DFT results

Formula	Symmetry	Case	Theory	Remark	Result
TaMo5	P2/m	-	CHGNet 0.3.0 (machine-learned potential)	without LO-TO splitting	top zone-centre optical mode 159 cm^-1
CsAcTeSe	#160	+1% [11-20] uniaxial strain, lateral dimensions fixed	r2SCAN	-	static k value 11.1
ZrV₂B₂	#139	-	r2SCAN	-	ΔEf -0.69 eV atom⁻¹
NbNiCuIn	#216	-	PET-OMat-S (machine-learned potential)	-	G_VRH 45.94 GPa; aggregate Young's modulus Y (VRH) 124.9 GPa; elastic stiffness coefficient c11 183.2 GPa; elastic stiffness coefficient c12 130.8 GPa; elastic stiffness coefficient c44 66.87 GPa; Hill-averaged Poisson ratio 0.360